Crystal, Space group, System, Functional, SOC-corrected Abbe value
Pb2OF2, Pnma, "gap: HSE06, wavelength: 589, thickness: 500", "an independent-particle absorption spectrum with spin-orbit coupling (PBE, with HSE06's shift)", 19.1